{"compound": "oxygen solute at the Σ9 (114)[1-10] coincidence-site-lattice symmetric tilt boundary in bcc molybdenum", "system": "solute on the most highly compressed Mo site, 0.84 nm² of boundary per solute atom", "method": "r2SCAN", "remark": "this method missed its lab check; the solute relaxes over 1 Å off that site", "solute segregation energy, referenced to an interstitial site in bulk Mo (negative values favour segregation) [eV]": -1.60}